Ga2MgLi (space group P2/m); LDA; density of states within about 0.4 eV of the Fermi level: 0.314 states/eV per atom
ReTi2WS8 (space group P-6m2); vdW-DF-C09 (remark: doubtful); density of states within about 0.4 eV of the Fermi level: 0.373 states/eV per atom; spin polarisation near the Fermi level: 7.64 %
AlTi2S4 (space group Fd-3m), external pressure of 9 GPa; PBEsol; density of states within about 0.4 eV of the Fermi level: 0.626 states/eV per atom
Ga3B3N5As (space group P3m1), +1.5% (0001) biaxial strain; LDA; density of states within about 0.4 eV of the Fermi level: 0.114 states/eV per atom